HSE06+D3(BJ)-ATM run on (110) ordered Sc0.75In0.25N surface (P4/mmm), film thickness 4.6 Å finished: ionization potential = 4.30 eV